Computed values

A (001)-oriented film of MgO (about 8 Å thick, with Zn for the outermost Mg) was studied in HSE06@PBE, where its ionization energy equals 6.4 eV.

Within RPBE, the ordered ZnS₀.₇₅Te₀.₂₅(112̄0) surface (space group P3m1, #156) (9.8 Å film) is found to have an ionization energy of 5.2 eV.

Within LDA, Ga_Al in chalcopyrite CuAlS₂ (1 in 8) is found to have a substitution energy of 1.0 eV.

Within LDA, a neutral As vacancy in Al2AsP (space group P-4m2) (32-atom cell) is found to have a net spin moment of the cell of 0.915 μB and a largest spin moment on one atom of 0.150 μB.